Simulation summary

We ran r2SCAN+rVV10 on the (001) surface plane of Tm2Hg intermetallic (space group Pnma, orthorhombic) and found that its electron work function is 3.45 eV. When the (10-14) surface plane of scandium bismuth phosphide (Sc2BiP) (space group R-3m, rhombohedral) is calculated with r²SCAN, the electron work function is 4.16 eV.